Computed values

Within r2SCAN+rVV10, monoclinic Sn2TeS2 (C2/m, monoclinic) (remark: doubtful: the cell and its end members may not have kept one structure) is found to have an energy of mixing ΔE_mix (reference states: Sn2Te3 and Sn2S3, both in space group P-3m1) of 11.82 meV/atom.
Sn4Te5S (C2/m) was studied in rVV10 (remark: doubtful: the cell and its end members may not have kept one structure), where its energy of mixing ΔE_mix (reference states: Sn2Te3 and Sn2S3, both in space group P-3m1) equals 18.01 meV/atom.